Simulation summary

PtVMoSe6, neutral Mo-on-Se antisite (next to 2 Mo and 1 Pt) in a sheet, 27-atom cell by HSE06 (remark: doubtful) => work function φ 5.5 eV
Y5Bi4Se (space group I4/m), (110) surface, 6.9 Å film by r²SCAN => surface energy per unit area 0.8 J/m2
ordered Hg0.5Zn0.5Te (space group #1), Cd_Zn (site 1 of 3), substituted fraction x = 1/6 by LDA => theoretical occupied-unoccupied gap 0.029 eV
Zr4NS (space group #109) by PBEsol => mean density of states in a window of roughly ±0.4 eV centred on EF 0.518 states/eV per atom
RbGaPH (space group #156), Vac_Rb^{×}, pure-element reservoirs, 36-atom supercell by SevenNet-l3i5 (machine-learned potential) => energy of formation 1.2 eV
NiAs-type TiS, Au_Ti, substituted fraction x = 1/18 by r²SCAN+SOC => substitution energy E_sub 4.1 eV
NbW2MoS8 (niobium tungsten molybdenum sulfide) (space group #44) by r²SCAN+D3(BJ) => mean density of states in a window of roughly ±0.4 eV centred on EF 0.272 states/eV per atom
ordered Hf0.5Zr0.5SeTe (space group #6), 2D sheet, 1-layer by r²SCAN+D3(BJ) => cleavage energy 0.3 J/m2